Relaxed structures from a DFT study of Ta at the coincidence interface of Cu(111) with two sheets of graphene

They can include metastable forms and reference structures, such as a clean host or a free molecule. Learned potentials proposed many of the starting structures, and made any amorphous part.

A periodic cell (Cu107Ta), relaxed in r2SCAN+rVV10:
108
Lattice="10.6787 0 0 0 10.6787 0 0 0 10.6787" pbc="T T T"
Cu 0 -0.001 -0.001
Cu 3.558 0 0.001
Ta 7.119 0 0
Cu 1.779 1.78 0
Cu 5.293 1.823 0
Cu 8.944 1.823 0.001
Cu 0.018 3.579 0
Cu 3.54 3.579 0.001
Cu 7.119 3.557 0.001
Cu 1.779 5.339 0
Cu 5.34 5.339 0.001
Cu 3.541 7.099 0
Cu 7.118 7.121 -0.001
Cu 1.779 8.898 0
Cu 5.294 8.855 -0.001
Cu 8.944 8.855 0
Cu 1.778 -0.001 1.781
Cu 8.943 0 1.824
Cu 0.013 1.79 1.789
Cu 3.545 1.787 1.79
Cu 7.118 1.822 1.824
Cu 1.78 3.565 1.785
Cu 5.33 3.571 1.79
Cu 8.905 3.574 1.787
Cu 0.003 5.34 1.784
Cu 3.554 5.34 1.785
Cu 7.117 5.339 1.779
Cu 1.778 7.115 1.784
Cu 5.331 7.107 1.79
Cu 8.906 7.104 1.789
Cu 0.012 8.889 1.789
Cu 3.546 8.889 1.789
Cu 7.119 8.855 1.824
Cu 5.295 10.677 1.823
Cu 0.019 -0.001 3.579
Cu 3.539 -0.001 3.579
Cu 7.118 -0.001 3.559
Cu 1.778 1.785 3.565
Cu 5.33 1.788 3.574
Cu 8.906 1.789 3.572
Cu 0.003 3.565 3.564
Cu 3.554 3.564 3.563
Cu 7.119 3.579 3.578
Cu 1.779 5.34 3.563
Cu 5.335 5.338 3.564
Cu 8.903 5.34 3.565
Cu 0.003 7.114 3.564
Cu 3.556 7.114 3.565
Cu 7.117 7.1 3.579
Cu 1.78 8.892 3.566
Cu 5.33 8.89 3.574
Cu 8.906 8.89 3.572
Cu 1.779 0 5.339
Cu 5.337 0 5.341
Cu 8.9 -0.001 5.338
Cu 0.003 1.785 5.338
Cu 3.554 1.786 5.34
Cu 7.119 1.781 5.339
Cu 1.778 3.565 5.339
Cu 5.335 3.563 5.339
Cu 8.903 3.566 5.34
Cu 0.003 5.341 5.339
Cu 3.555 5.337 5.34
Cu 7.118 5.339 5.339
Cu 1.781 7.114 5.34
Cu 5.334 7.113 5.339
Cu 8.902 7.115 5.34
Cu 0.004 8.892 5.339
Cu 3.556 8.893 5.341
Cu 7.118 8.897 5.34
Cu 0.02 0 7.099
Cu 3.539 0 7.1
Cu 7.119 0 7.119
Cu 1.778 1.786 7.113
Cu 5.332 1.788 7.107
Cu 8.907 1.788 7.105
Cu 0.003 3.565 7.114
Cu 3.555 3.564 7.115
Cu 7.12 3.579 7.1
Cu 1.78 5.338 7.116
Cu 5.334 5.339 7.114
Cu 8.902 5.34 7.115
Cu 0.004 7.114 7.115
Cu 3.556 7.113 7.115
Cu 7.118 7.099 7.101
Cu 1.78 8.893 7.114
Cu 5.331 8.889 7.107
Cu 8.908 8.89 7.105
Cu 1.781 0 8.898
Cu 5.294 -0.001 8.855
Cu 8.942 0.001 8.855
Cu 0.013 1.789 8.89
Cu 3.547 1.789 8.89
Cu 7.118 1.823 8.855
Cu 1.78 3.563 8.895
Cu 5.331 3.574 8.89
Cu 8.906 3.572 8.889
Cu 0.005 5.338 8.894
Cu 3.555 5.339 8.894
Cu 7.12 5.339 8.9
Cu 1.779 7.113 8.894
Cu 5.332 7.104 8.891
Cu 8.908 7.107 8.889
Cu 0.013 8.891 8.889
Cu 3.546 8.889 8.89
Cu 7.119 8.856 8.854
Cu 8.898 5.34 10.677
Cu 0.019 7.1 10.677

A periodic cell (Cu108Ta), relaxed in r2SCAN+rVV10:
109
Lattice="10.6787 0 0 0 10.6787 0 0 0 10.6787" pbc="T T T"
Cu 3.521 0.018 0.012
Cu 8.93 1.774 0.013
Cu 0.012 3.534 0.013
Cu 3.731 3.736 0.033
Cu 8.726 8.724 0.032
Cu 1.758 8.938 0.009
Ta 0.888 0.878 0.901
Cu 8.718 3.741 1.739
Cu 3.738 8.721 1.734
Cu 5.325 0.004 1.775
Cu 8.929 0.023 1.76
Cu 3.523 1.766 1.761
Cu 7.126 1.785 1.776
Cu 1.763 3.53 1.762
Cu 5.365 3.569 1.804
Cu 10.676 5.332 1.776
Cu 3.559 5.376 1.804
Cu 7.072 5.388 1.788
Cu 1.776 7.138 1.774
Cu 5.384 7.078 1.786
Cu 8.892 7.093 1.806
Cu 0.012 8.939 1.759
Cu 7.088 8.9 1.804
Cu 10.259 2.212 2.193
Cu 2.209 10.253 2.202
Cu 0.015 0.02 3.521
Cu 1.763 1.768 3.523
Cu 3.547 3.557 3.548
Cu 8.905 8.914 3.548
Cu 5.367 1.816 3.561
Cu 7.1 3.591 3.583
Cu 5.333 5.342 3.575
Cu 1.806 5.377 3.558
Cu 8.87 5.359 3.583
Cu 3.582 7.109 3.583
Cu 7.119 7.126 3.573
Cu 10.644 7.093 3.559
Cu 5.353 8.878 3.581
Cu 7.085 10.655 3.56
Cu 3.737 0.046 3.737
Cu 8.721 1.748 3.728
Cu 0.037 3.741 3.735
Cu 1.735 8.725 3.736
Cu 1.776 0.004 5.324
Cu 10.676 1.785 5.323
Cu 5.334 3.583 5.335
Cu 3.575 5.343 5.334
Cu 7.106 5.355 5.345
Cu 5.346 7.117 5.345
Cu 8.879 7.127 5.335
Cu 7.119 8.886 5.333
Cu 3.56 1.815 5.368
Cu 7.072 1.796 5.38
Cu 1.807 3.569 5.366
Cu 8.87 3.591 5.352
Cu 10.665 5.389 5.381
Cu 1.787 7.078 5.383
Cu 3.581 8.878 5.352
Cu 10.644 8.9 5.368
Cu 5.381 10.671 5.382
Cu 8.893 10.655 5.366
Cu 10.676 0.006 7.128
Cu 1.775 1.785 7.124
Cu 5.378 1.796 7.074
Cu 8.894 1.815 7.084
Cu 3.583 3.591 7.1
Cu 7.117 3.582 7.117
Cu 10.647 3.568 7.083
Cu 8.877 5.343 7.117
Cu 1.789 5.387 7.074
Cu 5.345 5.355 7.105
Cu 3.573 7.126 7.118
Cu 7.107 7.115 7.106
Cu 10.664 7.08 7.074
Cu 1.804 8.901 7.087
Cu 5.334 8.886 7.118
Cu 8.87 8.879 7.101
Cu 3.557 10.656 7.086
Cu 7.072 10.674 7.071
Cu 8.719 0.045 8.714
Cu 3.724 1.75 8.723
Cu 1.74 3.736 8.72
Cu 0.031 8.727 8.723
Cu 1.757 0.022 8.928
Cu 0.012 1.773 8.928
Cu 7.087 1.815 8.891
Cu 5.351 3.591 8.868
Cu 8.905 3.558 8.903
Cu 7.118 5.342 8.877
Cu 3.581 5.359 8.869
Cu 10.647 5.372 8.891
Cu 1.806 7.094 8.89
Cu 5.335 7.126 8.877
Cu 8.869 7.106 8.868
Cu 3.548 8.914 8.903
Cu 7.102 8.879 8.868
Cu 5.366 10.656 8.892
Cu 2.186 2.203 10.263
Cu 10.25 10.272 10.251
Cu 7.083 3.569 10.644
Cu 8.892 5.374 10.645
Cu 3.56 7.094 10.642
Cu 5.369 8.901 10.643
Cu 7.131 0.006 10.674
Cu 5.325 1.783 10.675
Cu 1.776 5.333 10.675
Cu 5.379 5.387 10.663
Cu 7.073 7.079 10.663
Cu 10.677 7.133 10.676

A periodic cell (C52Cu83Ta), relaxed in r2SCAN+rVV10 with the first 38 atoms held:
136
Lattice="7.5521 4.3602 0 -7.5521 4.3602 0 0 0 22.0995" pbc="T T T"
C -0.976 0.972 15.995
C 1.734 1.643 15.992
C 3.09 1.979 15.993
C -0.589 2.314 15.988
C 0.766 2.649 15.987
C -2.912 2.985 15.992
C -1.557 3.321 15.987
C 3.477 3.32 15.992
C -5.236 3.655 15.992
C 4.833 3.656 15.995
C -3.881 3.991 15.993
C 1.154 3.991 15.98
C 2.509 4.326 15.987
C -6.204 4.662 15.993
C -1.17 4.662 15.98
C 0.186 4.997 15.978
C 5.22 4.997 15.995
C -3.493 5.333 15.992
C -2.138 5.668 15.987
C 2.897 5.668 15.988
C 4.252 6.003 15.995
C 0.573 6.339 15.98
C 1.929 6.674 15.987
C -1.75 7.01 15.988
C -0.395 7.345 15.987
C -0.008 8.686 15.992
Cu -1.072 1.363 19.25
Cu 5.219 3.543 19.25
Cu 3.962 5.725 19.25
Cu 1.446 1.365 19.251
Cu -4.851 3.544 19.251
Cu -2.331 3.541 19.253
Cu 0.188 3.544 19.256
Cu 2.705 3.545 19.253
Cu -3.59 5.722 19.251
Cu -1.074 5.722 19.256
Cu 1.443 5.726 19.256
Cu 0.183 7.905 19.253
Cu -2.33 2.096 1.231
Cu 0.187 2.095 1.232
Cu 2.701 2.098 1.224
Cu -6.106 4.276 1.229
Cu -3.589 4.275 1.232
Cu -1.072 4.275 1.231
Cu 1.446 4.276 1.233
Cu 3.963 4.276 1.228
Cu 6.48 4.271 1.223
Cu -2.33 6.456 1.232
Cu 0.187 6.456 1.233
Cu 2.709 6.459 1.225
Cu -1.07 1.363 3.272
Cu 1.444 1.374 3.285
Cu 5.224 3.548 3.284
Cu -4.844 3.554 3.284
Cu -2.328 3.552 3.283
Cu 0.188 3.553 3.284
Cu 2.702 3.555 3.284
Cu -3.595 5.737 3.273
Cu -1.07 5.73 3.284
Cu 1.455 5.736 3.272
Cu 3.968 5.733 3.283
Cu 0.189 7.907 3.284
Cu 0.183 0.637 5.33
Cu -3.588 2.828 5.341
Cu -1.074 2.812 5.33
Cu 1.441 2.828 5.343
Cu 3.953 2.826 5.331
Cu -4.856 5.012 5.332
Cu -2.344 5.011 5.331
Cu 0.198 5.013 5.33
Cu 2.71 5.012 5.332
Cu 5.223 4.996 5.33
Cu -1.073 7.18 5.343
Cu 1.452 7.189 5.332
Cu -2.364 2.063 7.394
Cu 0.22 2.064 7.397
Cu 2.711 2.099 7.389
Cu -6.105 4.282 7.375
Cu -3.639 4.273 7.398
Cu 1.495 4.274 7.401
Cu 3.963 4.282 7.373
Cu 6.481 4.289 7.386
Cu -2.348 6.508 7.399
Cu 0.205 6.508 7.401
Cu 2.698 6.459 7.388
Ta -1.072 4.281 7.54
Cu -1.072 1.399 9.419
Cu 1.473 1.368 9.432
Cu -4.876 3.539 9.433
Cu 2.733 3.538 9.432
Cu 5.227 3.587 9.427
Cu -3.573 5.728 9.426
Cu 1.433 5.73 9.43
Cu 3.933 5.723 9.428
Cu 0.185 7.953 9.431
Cu -2.374 3.535 9.595
Cu 0.222 3.542 9.602
Cu -1.068 5.78 9.6
C 0.343 1.324 12.714
C 1.698 1.661 12.71
C -1.981 1.995 12.713
C -0.625 2.331 12.712
C -4.305 2.667 12.709
C -2.949 3.002 12.704
C 2.086 3.002 12.707
C 3.44 3.339 12.711
C -5.273 3.673 12.707
C -0.238 3.673 12.702
C 1.117 4.009 12.699
C 6.151 4.009 12.715
C -2.562 4.345 12.7
C 7.507 4.343 12.713
C -1.207 4.679 12.7
C 3.828 4.68 12.715
C -4.886 5.015 12.707
C 5.183 5.015 12.719
C -3.531 5.351 12.701
C 1.505 5.351 12.698
C 2.86 5.686 12.71
C -0.82 6.021 12.691
C 0.537 6.357 12.696
C -3.144 6.693 12.706
C -1.789 7.028 12.703
C 0.923 7.698 12.705
Cu 0.185 0.641 21.283
Cu -3.591 2.819 21.282
Cu -1.075 2.819 21.286
Cu 1.442 2.82 21.283
Cu 3.963 2.818 21.283
Cu -4.849 4.997 21.284
Cu -2.333 4.997 21.287
Cu 0.183 4.998 21.288
Cu 2.701 4.998 21.284
Cu 5.219 5.001 21.282
Cu -1.074 7.177 21.283
Cu 1.441 7.179 21.285

A periodic cell (C52Cu83Ta), relaxed in r2SCAN+rVV10 with the first 38 atoms held:
136
Lattice="7.5521 4.3602 0 -7.5521 4.3602 0 0 0 22.0995" pbc="T T T"
C -0.976 0.972 15.995
C 1.734 1.643 15.992
C 3.09 1.979 15.993
C -0.589 2.314 15.988
C 0.766 2.649 15.987
C -2.912 2.985 15.992
C -1.557 3.321 15.987
C 3.477 3.32 15.992
C -5.236 3.655 15.992
C 4.833 3.656 15.995
C -3.881 3.991 15.993
C 1.154 3.991 15.98
C 2.509 4.326 15.987
C -6.204 4.662 15.993
C -1.17 4.662 15.98
C 0.186 4.997 15.978
C 5.22 4.997 15.995
C -3.493 5.333 15.992
C -2.138 5.668 15.987
C 2.897 5.668 15.988
C 4.252 6.003 15.995
C 0.573 6.339 15.98
C 1.929 6.674 15.987
C -1.75 7.01 15.988
C -0.395 7.345 15.987
C -0.008 8.686 15.992
Cu -1.072 1.363 19.25
Cu 5.219 3.543 19.25
Cu 3.962 5.725 19.25
Cu 1.446 1.365 19.251
Cu -4.851 3.544 19.251
Cu -2.331 3.541 19.253
Cu 0.188 3.544 19.256
Cu 2.705 3.545 19.253
Cu -3.59 5.722 19.251
Cu -1.074 5.722 19.256
Cu 1.443 5.726 19.256
Cu 0.183 7.905 19.253
Cu -2.329 2.088 1.231
Cu 0.189 2.089 1.229
Cu 2.707 2.083 1.224
Cu -6.105 4.269 1.231
Cu -3.588 4.268 1.232
Cu -1.065 4.271 1.225
Cu 1.448 4.269 1.233
Cu 3.965 4.268 1.231
Cu 6.478 4.271 1.223
Cu -2.328 6.448 1.229
Cu 0.189 6.449 1.233
Cu 2.706 6.449 1.23
Cu -1.072 1.364 3.283
Cu 1.45 1.358 3.284
Cu -4.844 3.54 3.283
Cu -2.319 3.545 3.271
Cu 0.195 3.542 3.284
Cu 2.71 3.531 3.272
Cu 5.223 3.543 3.284
Cu -3.584 5.716 3.284
Cu -1.064 5.723 3.284
Cu 1.451 5.722 3.283
Cu 3.966 5.722 3.282
Cu 0.183 7.907 3.272
Cu 0.18 0.633 5.33
Cu -3.575 2.818 5.328
Cu -1.062 2.817 5.331
Cu 1.451 2.802 5.332
Cu 3.962 2.802 5.331
Cu -4.845 4.986 5.343
Cu -2.319 4.994 5.332
Cu 0.193 4.993 5.343
Cu 2.706 4.978 5.33
Cu 5.219 4.993 5.341
Cu -1.076 7.177 5.33
Cu 1.435 7.178 5.33
Cu -2.277 2.076 7.396
Cu 0.192 2.086 7.374
Cu 2.71 2.089 7.389
Cu 1.418 4.225 7.4
Cu 3.999 4.225 7.397
Cu -6.119 4.312 7.398
Cu -3.567 4.309 7.399
Cu -1.073 4.26 7.389
Cu 6.491 4.261 7.386
Cu -2.325 6.441 7.374
Cu 0.141 6.435 7.398
Ta 2.706 6.445 7.537
Cu -1.038 1.337 9.427
Cu 1.456 1.386 9.431
Cu -2.339 3.526 9.428
Cu 0.164 3.523 9.434
Cu 2.712 3.549 9.425
Cu 5.26 3.519 9.427
Cu -3.584 5.744 9.434
Cu -1.089 5.695 9.434
Cu 0.211 7.887 9.422
Cu -4.841 3.575 9.6
Cu 1.417 5.691 9.599
Cu 4.008 5.689 9.588
C -0.026 0.089 12.71
C 0.362 1.43 12.71
C 1.717 1.766 12.702
C -1.961 2.102 12.721
C -0.605 2.437 12.717
C -4.285 2.772 12.71
C -2.929 3.108 12.717
C 2.105 3.107 12.699
C 3.46 3.443 12.702
C -5.253 3.778 12.697
C -0.219 3.778 12.708
C 1.136 4.113 12.697
C 6.171 4.114 12.716
C -2.542 4.45 12.712
C -1.187 4.785 12.71
C 3.848 4.785 12.708
C -4.866 5.121 12.7
C 5.204 5.12 12.718
C -3.51 5.456 12.705
C 1.524 5.456 12.691
C 2.88 5.791 12.707
C -0.801 6.126 12.704
C 0.555 6.462 12.695
C -3.124 6.797 12.707
C -1.769 7.133 12.711
C 0.942 7.803 12.698
Cu 0.187 0.636 21.283
Cu -3.593 2.814 21.284
Cu -1.075 2.814 21.284
Cu 1.445 2.817 21.285
Cu 3.963 2.816 21.283
Cu -4.849 4.993 21.282
Cu -2.334 4.993 21.284
Cu 0.187 4.996 21.285
Cu 2.703 4.996 21.286
Cu 5.218 4.997 21.28
Cu -1.072 7.174 21.284
Cu 1.444 7.175 21.287

A periodic cell (C52Cu83Ta), relaxed in r2SCAN+rVV10 with the first 38 atoms held:
136
Lattice="7.5521 4.3602 0 -7.5521 4.3602 0 0 0 22.0995" pbc="T T T"
C -0.976 0.972 15.995
C 1.734 1.643 15.992
C 3.09 1.979 15.993
C -0.589 2.314 15.988
C 0.766 2.649 15.987
C -2.912 2.985 15.992
C -1.557 3.321 15.987
C 3.477 3.32 15.992
C -5.236 3.655 15.992
C 4.833 3.656 15.995
C -3.881 3.991 15.993
C 1.154 3.991 15.98
C 2.509 4.326 15.987
C -6.204 4.662 15.993
C -1.17 4.662 15.98
C 0.186 4.997 15.978
C 5.22 4.997 15.995
C -3.493 5.333 15.992
C -2.138 5.668 15.987
C 2.897 5.668 15.988
C 4.252 6.003 15.995
C 0.573 6.339 15.98
C 1.929 6.674 15.987
C -1.75 7.01 15.988
C -0.395 7.345 15.987
C -0.008 8.686 15.992
Cu -1.072 1.363 19.25
Cu 5.219 3.543 19.25
Cu 3.962 5.725 19.25
Cu 1.446 1.365 19.251
Cu -4.851 3.544 19.251
Cu -2.331 3.541 19.253
Cu 0.188 3.544 19.256
Cu 2.705 3.545 19.253
Cu -3.59 5.722 19.251
Cu -1.074 5.722 19.256
Cu 1.443 5.726 19.256
Cu 0.183 7.905 19.253
Cu -2.332 2.094 1.223
Cu 0.19 2.092 1.231
Cu 2.708 2.091 1.231
Cu -6.103 4.273 1.229
Cu -3.586 4.272 1.231
Cu -1.069 4.272 1.23
Cu 1.449 4.267 1.225
Cu 3.967 4.271 1.228
Cu 6.484 4.272 1.231
Cu -2.322 6.455 1.224
Cu 0.191 6.453 1.233
Cu 2.707 6.452 1.231
Cu -1.073 1.372 3.271
Cu 1.453 1.365 3.283
Cu -4.843 3.547 3.283
Cu -2.329 3.549 3.284
Cu 0.194 3.543 3.285
Cu 2.712 3.541 3.284
Cu 5.231 3.549 3.282
Cu -3.575 5.731 3.271
Cu -1.061 5.728 3.284
Cu 1.452 5.717 3.272
Cu 3.966 5.729 3.283
Cu 0.194 7.907 3.282
Cu 0.18 0.645 5.328
Cu -3.589 2.821 5.342
Cu -1.075 2.82 5.33
Cu 1.452 2.813 5.342
Cu 3.978 2.821 5.331
Cu -4.83 5.006 5.327
Cu -2.318 5.004 5.331
Cu 0.195 4.989 5.332
Cu 2.706 4.99 5.33
Cu 5.22 5.005 5.329
Cu -1.063 7.18 5.341
Cu 1.45 7.165 5.33
Cu -2.317 2.09 7.385
Cu 0.179 2.141 7.396
Cu 2.732 2.138 7.399
Cu -3.532 4.265 7.398
Cu -1.064 4.274 7.375
Cu 1.455 4.279 7.389
Cu 3.973 4.271 7.372
Cu 6.439 4.264 7.394
Cu -2.327 6.449 7.388
Cu 0.163 6.414 7.398
Cu 2.743 6.414 7.397
Ta -6.099 4.275 7.535
Cu -1.046 1.358 9.418
Cu -2.297 3.527 9.43
Cu 5.21 3.526 9.429
Cu 0.199 3.576 9.431
Cu 2.714 3.575 9.431
Cu -3.59 5.717 9.429
Cu -1.089 5.713 9.435
Cu 1.455 5.741 9.425
Cu 4 5.711 9.426
Cu 1.459 1.408 9.599
Cu -4.803 3.524 9.595
Cu 0.162 7.886 9.593
C 0.294 1.351 12.702
C 1.65 1.686 12.693
C -2.029 2.022 12.717
C -0.674 2.357 12.71
C -4.352 2.693 12.702
C -2.996 3.028 12.711
C 2.038 3.029 12.699
C 3.393 3.364 12.709
C -5.321 3.699 12.7
C -0.286 3.699 12.707
C 1.069 4.034 12.703
C 6.103 4.034 12.718
C -2.609 4.369 12.711
C 7.459 4.369 12.709
C -1.254 4.705 12.712
C 3.78 4.705 12.713
C -4.933 5.04 12.699
C 5.135 5.041 12.72
C -3.578 5.376 12.706
C 1.456 5.376 12.701
C 2.812 5.711 12.705
C -0.868 6.046 12.712
C 0.488 6.381 12.705
C -3.191 6.717 12.712
C -1.836 7.052 12.718
C 0.875 7.723 12.703
Cu 0.187 0.637 21.285
Cu -3.593 2.818 21.281
Cu -1.071 2.816 21.284
Cu 1.446 2.814 21.283
Cu 3.962 2.815 21.283
Cu -4.85 4.996 21.284
Cu -2.333 4.995 21.284
Cu 0.186 4.999 21.287
Cu 2.705 4.998 21.284
Cu 5.223 4.995 21.282
Cu -1.072 7.178 21.282
Cu 1.444 7.179 21.286

A periodic cell (C52Cu83Ta), relaxed in r2SCAN+rVV10 with the first 38 atoms held:
136
Lattice="7.5521 4.3602 0 -7.5521 4.3602 0 0 0 22.0995" pbc="T T T"
C -0.976 0.972 15.995
C 1.734 1.643 15.992
C 3.09 1.979 15.993
C -0.589 2.314 15.988
C 0.766 2.649 15.987
C -2.912 2.985 15.992
C -1.557 3.321 15.987
C 3.477 3.32 15.992
C -5.236 3.655 15.992
C 4.833 3.656 15.995
C -3.881 3.991 15.993
C 1.154 3.991 15.98
C 2.509 4.326 15.987
C -6.204 4.662 15.993
C -1.17 4.662 15.98
C 0.186 4.997 15.978
C 5.22 4.997 15.995
C -3.493 5.333 15.992
C -2.138 5.668 15.987
C 2.897 5.668 15.988
C 4.252 6.003 15.995
C 0.573 6.339 15.98
C 1.929 6.674 15.987
C -1.75 7.01 15.988
C -0.395 7.345 15.987
C -0.008 8.686 15.992
Cu -1.072 1.363 19.25
Cu 5.219 3.543 19.25
Cu 3.962 5.725 19.25
Cu 1.446 1.365 19.251
Cu -4.851 3.544 19.251
Cu -2.331 3.541 19.253
Cu 0.188 3.544 19.256
Cu 2.705 3.545 19.253
Cu -3.59 5.722 19.251
Cu -1.074 5.722 19.256
Cu 1.443 5.726 19.256
Cu 0.183 7.905 19.253
Cu -2.326 2.094 1.23
Cu 0.192 2.094 1.231
Cu 2.715 2.097 1.224
Cu -6.102 4.275 1.231
Cu -3.585 4.274 1.229
Cu -1.067 4.268 1.224
Cu 1.451 4.273 1.23
Cu 3.969 4.274 1.231
Cu 6.486 4.274 1.228
Cu -2.325 6.454 1.232
Cu 0.192 6.454 1.232
Cu 2.704 6.456 1.224
Cu -1.062 1.368 3.281
Cu 1.463 1.374 3.271
Cu -2.322 3.545 3.284
Cu 0.197 3.544 3.284
Cu 5.232 3.549 3.281
Cu -4.844 3.552 3.284
Cu 2.717 3.552 3.283
Cu -3.576 5.73 3.283
Cu -1.062 5.719 3.272
Cu 1.451 5.731 3.285
Cu 3.963 5.734 3.271
Cu 0.195 7.91 3.282
Cu 0.209 0.65 5.326
Cu -3.59 2.823 5.33
Cu -1.063 2.817 5.342
Cu 1.464 2.825 5.331
Cu 3.976 2.823 5.341
Cu -4.832 5.008 5.331
Cu -2.319 4.992 5.331
Cu 0.192 4.993 5.332
Cu 2.706 5.009 5.33
Cu 5.218 5.008 5.327
Cu -1.064 7.168 5.328
Cu 1.449 7.185 5.343
Cu -2.336 2.145 7.395
Cu 0.219 2.144 7.398
Cu 2.713 2.094 7.388
Cu -6.045 4.271 7.4
Cu -3.578 4.279 7.374
Cu -1.059 4.283 7.389
Cu 1.46 4.276 7.376
Cu 3.926 4.268 7.394
Cu -2.35 6.418 7.396
Cu 0.231 6.418 7.399
Cu 2.721 6.455 7.388
Ta 6.493 4.277 7.531
Cu 1.449 1.368 9.429
Cu -4.808 3.533 9.432
Cu 2.695 3.532 9.433
Cu -2.316 3.583 9.429
Cu 0.199 3.586 9.432
Cu -3.603 5.718 9.434
Cu -1.057 5.75 9.425
Cu 1.488 5.719 9.433
Cu 3.992 5.721 9.419
Cu -1.056 1.419 9.585
Cu 5.2 3.527 9.586
Cu 0.24 7.896 9.593
C 0.301 1.378 12.709
C 1.656 1.714 12.703
C -2.024 2.049 12.716
C -0.668 2.385 12.708
C -4.347 2.721 12.709
C -2.992 3.056 12.712
C 2.043 3.055 12.707
C 3.398 3.391 12.715
C -5.315 3.726 12.7
C -0.28 3.727 12.703
C 1.075 4.062 12.704
C 6.109 4.061 12.727
C -2.604 4.397 12.706
C 7.464 4.397 12.714
C -1.249 4.732 12.703
C 3.785 4.733 12.721
C -4.928 5.068 12.703
C 5.141 5.068 12.729
C -3.573 5.403 12.706
C 1.462 5.403 12.701
C 2.817 5.739 12.711
C -0.862 6.073 12.702
C 0.494 6.408 12.697
C -3.186 6.745 12.712
C -1.83 7.08 12.715
C 0.881 7.751 12.697
Cu 0.186 0.638 21.284
Cu -3.589 2.817 21.283
Cu -1.071 2.815 21.282
Cu 1.446 2.817 21.284
Cu 3.965 2.818 21.281
Cu -4.849 4.997 21.283
Cu -2.331 4.999 21.285
Cu 0.188 4.999 21.286
Cu 2.706 4.997 21.284
Cu 5.222 4.997 21.283
Cu -1.073 7.179 21.286
Cu 1.443 7.18 21.283

A periodic cell (C52Cu83Ta), relaxed in r2SCAN+rVV10 with the first 38 atoms held:
136
Lattice="7.5521 4.3602 0 -7.5521 4.3602 0 0 0 22.0995" pbc="T T T"
C -0.976 0.972 15.995
C 1.734 1.643 15.992
C 3.09 1.979 15.993
C -0.589 2.314 15.988
C 0.766 2.649 15.987
C -2.912 2.985 15.992
C -1.557 3.321 15.987
C 3.477 3.32 15.992
C -5.236 3.655 15.992
C 4.833 3.656 15.995
C -3.881 3.991 15.993
C 1.154 3.991 15.98
C 2.509 4.326 15.987
C -6.204 4.662 15.993
C -1.17 4.662 15.98
C 0.186 4.997 15.978
C 5.22 4.997 15.995
C -3.493 5.333 15.992
C -2.138 5.668 15.987
C 2.897 5.668 15.988
C 4.252 6.003 15.995
C 0.573 6.339 15.98
C 1.929 6.674 15.987
C -1.75 7.01 15.988
C -0.395 7.345 15.987
C -0.008 8.686 15.992
Cu -1.072 1.363 19.25
Cu 5.219 3.543 19.25
Cu 3.962 5.725 19.25
Cu 1.446 1.365 19.251
Cu -4.851 3.544 19.251
Cu -2.331 3.541 19.253
Cu 0.188 3.544 19.256
Cu 2.705 3.545 19.253
Cu -3.59 5.722 19.251
Cu -1.074 5.722 19.256
Cu 1.443 5.726 19.256
Cu 0.183 7.905 19.253
Cu 0.195 2.109 1.248
Cu 2.711 2.111 1.248
Cu -6.097 4.291 1.248
Cu -3.582 4.292 1.249
Cu -1.066 4.291 1.25
Cu 6.49 4.29 1.249
Cu -2.321 6.472 1.248
Cu 0.195 6.469 1.25
Cu -2.324 2.11 1.251
Cu 1.453 4.29 1.251
Cu 3.971 4.291 1.251
Cu 2.712 6.47 1.252
Cu -1.063 1.391 3.311
Cu 1.456 1.393 3.308
Cu -4.835 3.573 3.311
Cu -2.323 3.572 3.312
Cu 0.193 3.57 3.308
Cu 2.716 3.575 3.311
Cu 5.235 3.575 3.311
Cu -3.578 5.759 3.307
Cu -1.061 5.752 3.31
Cu 1.459 5.75 3.313
Cu 3.974 5.753 3.317
Cu 0.203 7.93 3.309
Cu 0.198 0.671 5.362
Cu -3.578 2.849 5.387
Cu -1.073 2.847 5.378
Cu 1.455 2.855 5.361
Cu 3.977 2.868 5.378
Cu -4.834 5.036 5.361
Cu -2.322 5.035 5.364
Cu 0.198 5.03 5.364
Cu 2.72 5.035 5.386
Cu 5.23 5.036 5.386
Cu -1.056 7.215 5.365
Cu 1.47 7.207 5.38
Cu 0.196 2.132 7.407
Cu 2.72 2.148 7.407
Cu -6.081 4.314 7.407
Cu -3.576 4.32 7.412
Cu -1.065 4.315 7.411
Cu 1.463 4.315 7.415
Cu 6.5 4.318 7.413
Cu -2.312 6.51 7.412
Cu 0.213 6.49 7.412
Cu -2.343 2.123 7.485
Cu 3.982 4.351 7.485
Cu 2.75 6.48 7.488
Cu 1.465 1.42 9.421
Cu 0.2 3.595 9.426
Cu -3.571 5.787 9.426
Cu -1.053 5.779 9.424
Cu 0.212 7.955 9.427
Cu -1.054 1.42 9.467
Cu -4.83 3.599 9.469
Cu -2.329 3.608 9.465
Cu 2.728 3.604 9.472
Cu 5.255 3.614 9.471
Cu 1.469 5.76 9.472
Ta 3.986 5.791 10.336
C -2.192 1.803 12.46
C -3.164 2.816 12.457
C 3.606 4.478 12.467
C 4.969 4.814 12.467
C 2.632 5.492 12.463
C 3.024 6.841 12.457
C 0.125 1.133 12.63
C -0.834 2.14 12.572
C 1.867 2.808 12.634
C 3.218 3.134 12.58
C -5.499 3.489 12.568
C -0.456 3.479 12.625
C 0.897 3.816 12.63
C 5.94 3.807 12.581
C -2.777 4.161 12.572
C -1.426 4.488 12.628
C -5.106 4.823 12.626
C -3.748 5.158 12.627
C 1.275 5.156 12.575
C 0.316 6.162 12.629
C -3.363 6.498 12.632
C -2.005 6.834 12.635
C 0.705 7.507 12.624
C -0.263 8.509 12.629
C 1.479 1.468 12.659
C -1.038 5.828 12.66
Cu 0.188 0.647 21.292
Cu -3.59 2.826 21.295
Cu -1.072 2.824 21.296
Cu 1.447 2.825 21.294
Cu 3.964 2.825 21.294
Cu -4.848 5.006 21.292
Cu -2.33 5.004 21.294
Cu 0.187 5.006 21.296
Cu 2.705 5.006 21.296
Cu 5.223 5.005 21.294
Cu -1.072 7.186 21.293
Cu 1.446 7.186 21.296
